Calculated properties

Q: What does HSE06 ΔSCF on r²SCAN+rVV10 geometries give for a surface Al atom (bonded to H and 3 O; 0.5 Å above the adsorbate-free surface's top heavy atom) beside the adsorbed product of the step SiH3* → SiH2* + H* (earlier: SiH3(NiPr2) dissociates at its bond to NiPr2) on clean α-Al₂O₃(0001) surface (coverage 0.73 × 10¹⁴ cm⁻²) (remark: its lab check passed, but had no case like this; its calibration, in a metal, may not carry over; the product may have lower forms)?
A: The core-level Al 2p3/2 binding energy (from the vacuum level of the adsorbate-free surface, calibrated to one measured line) is 77.33 eV.